DFT results

With r2SCAN meta-GGA, we obtain for BaCO2 (Imm2) a theoretical smallest direct gap of 2.33 eV.
Calculations on Lu2GeO5 (C2/c) with HSE06 hybrid DFT yield a theoretical smallest direct gap of 5.55 eV.
With HSE06 hybrid DFT, we obtain for HAs3O6 (P21/c) a theoretical smallest direct gap of 5.47 eV, a theoretical band gap including spin-orbit coupling of 5.46 eV, a ρ of 3.34 g/cm3 and an energy relative to competing phases of -18 meV/atom.
With HSE06 hybrid DFT, we obtain for orthorhombic LaYO3 (lanthanum yttrium oxide) (Ibca) a theoretical smallest direct gap of 4.99 eV and a theoretical band gap including spin-orbit coupling of 4.80 eV.
Calculations on GaAl3P4 (P-43m) with HSE06 hybrid DFT yield a theoretical smallest direct gap of 2.31 eV and a theoretical band gap including spin-orbit coupling of 2.28 eV.
With HSE06 hybrid DFT, we obtain for hexagonal Ca3GaN3 (P6_3/m) a theoretical smallest direct gap of 2.14 eV and a theoretical band gap including spin-orbit coupling of 1.86 eV.
With HSE06 hybrid DFT, we obtain for α-scandium oxyhydroxide (Pnma) a theoretical smallest direct gap of 6.62 eV.
Calculations on rhombohedral NaBiSe2 (R-3m) with HSE06 hybrid DFT yield a theoretical smallest direct gap of 1.83 eV and a theoretical band gap including spin-orbit coupling of 1.08 eV.
Calculations on TlCuTe2 (I-42d) with HSE06 hybrid DFT yield a theoretical smallest direct gap of 0.09 eV, a ρ of 6.91 g/cm3 and an energy relative to competing phases of -15 meV/atom.
With HSE06+D3, we obtain for tetragonal CuHg2GaTe4 (I-42m) a theoretical smallest direct gap of 0.77 eV, a theoretical band gap including spin-orbit coupling of 0.48 eV, a ρ of 7.30 g/cm3 and an energy relative to competing phases of 13 meV/atom.
With r2SCAN+rVV10, we obtain for γ-silver(I) iodide a theoretical smallest direct gap of 1.74 eV. As measured, it has a band gap of 2.8 eV (zincblende).
With HSE06 hybrid DFT, we obtain for orthorhombic Ag2Se (silver(I) selenide) (Pnma) a theoretical smallest direct gap of 0.28 eV, a theoretical band gap including spin-orbit coupling of 0.27 eV, a ρ of 7.88 g/cm3 and an energy relative to competing phases of 27 meV/atom. Experimentally, Ag2Se (P212121) has a band gap of 0.07 eV (approximate) and a density of 8.19 g/cm³.